a C dangling bond (backed by three C, a C on a Si site of the top layer) near the interface of SiO2 on the polar faces of 4H-SiC (model 4), 0.9 Å into the 4H-SiC from interface 1, the Si face, (0001), of 4H-SiC against SiO2, total charge 0, reaction: C• + HCl → C-Cl + H by RPBE (remark: one path at one site in one model; not checked against measurements) → activation energy of the forward reaction 1.40 eV, energy of the transition state relative to the final state 0.05 eV, E_FS − E_IS 1.35 eV
O vacancy close to the Si(001)/Si₄O₅N₂ interface, 4.7 Å into the amorphous Si4O5N2 from interface 1, total charge 0, reaction: among the atoms of Si-Si + a free H atom, a step that forms Si-H by RPBE (remark: one path at one site in one model; a more direct path may be much lower; the start was held apart, and is no minimum; a doubtful saddle; no saddle lies above both ends; more than one step, with one saddle converged; not checked against measurements) → activation energy of the forward reaction 0.00 eV
V_O defect in the interface region of a-HfO₂ on a-InGa₃Zn₂O₈, 0.1 Å into the amorphous HfO2 from interface 2, total charge +1, reaction: H in the O vacancy → the vacancy + H on a nearby anion by HISS (remark: one path at one site in one model; not checked against measurements) → activation energy of the forward reaction 1.54 eV
trivalent silicon defect bonded to three oxygen atoms near the SiO₂/Si(001) interface in model 2, 2.6 Å into the amorphous SiO2 from interface 1, total charge 0, reaction: Si-H + H′2 → Si-H′ + HH′ by HISS (remark: one path at one site in one model; the same calculation in HSE06 missed its lab check) → activation energy of the forward reaction 2.91 eV, energy of the transition state relative to the final state 2.87 eV, E_FS − E_IS 0.04 eV
a Si dangling bond (backed by two Si and one O) near the interface of SiO2 on Si0.75Ge0.25(001) strained to Si, 0.7 Å into the Si0.75Ge0.25 from interface 2, total charge 0, reaction: Si• + H2 → Si-H + H by r2SCAN+rVV10 (remark: one path at one site in one model; the released atom ends up bonded, not free; the same calculation in HSE06 missed its lab check) → activation energy of the forward reaction 0.43 eV, energy of the transition state relative to the final state 0.47 eV, E_FS − E_IS -0.04 eV
near-interface regular Zr–O bond, a-ZrO₂ on a-SiO₂, 2.1 Å into the amorphous ZrO2 from interface 1, total charge 0, reaction: Zr-O + H2 → Zr-H + H-O by r2SCAN (remark: one path at one site in one model; not checked against measurements) → activation energy of the forward reaction 2.25 eV, energy of the transition state relative to the final state 0.33 eV, E_FS − E_IS 1.92 eV
N dangling bond (backed by three Ga) near the interface of Si₃N₄ on the polar faces of Al₀.₂₅Ga₀.₇₅N, 0.9 Å into the Al0.25Ga0.75N from interface 2, the N face, (000-1), of Al0.25Ga0.75N against Si3N4, total charge 0, reaction: N-H + H′2 → N-H′ + HH′ by r2SCAN (remark: one path at one site in one model; an end point may not be fully relaxed; more than one step, with one saddle converged; not checked against measurements) → activation energy of the forward reaction 0.86 eV
V_O defect in the interface region of a-HfO₂ on a-In₂O₃, 6.5 Å into the amorphous In2O3 from interface 1, total charge +2, reaction: H in the O vacancy + H on a nearby anion → the vacancy + H2 by HSE06 (remark: one path at one site in one model; may include a change elsewhere in the stack; the reactants have a lower arrangement; not checked against measurements) → activation energy of the forward reaction 1.00 eV